r2SCAN meta-GGA predicts that Mo5Pd2N3 (space group P3m1, No. 156) (nonmagnetic calculation) has a formation energy of -0.34 eV per atom.
r2SCAN meta-GGA predicts that Nb7N9 (space group P3121) has a shear modulus of 151 GPa and a tensile modulus of 380 GPa.
r2SCAN meta-GGA gives Zr7Ga2N7 (space group P4/nmm, No. 129) a formation energy of -1.62 eV per atom.
HSE06 hybrid DFT gives ThCo15Zn7CuS32 (space group R3m, No. 160) a computed bandgap energy of 1.49 eV.
DFT (PBEsol) gives IrCaB (space group P4_2/mmc, No. 131) a formation energy of 0.06 eV per atom.
r2SCAN+D4 gives La3N2F2 (space group R-3m, No. 166) a shear modulus of 31 GPa and a tensile modulus of 79 GPa.
r2SCAN+rVV10 gives Sn2In3ScHg2S12 (space group Imm2, No. 44) a formation energy of -0.76 eV per atom.
r2SCAN+rVV10 predicts that TcTiZr3HfSe12 (space group P1, No. 1) has a net magnetization of 0.00 μB/atom.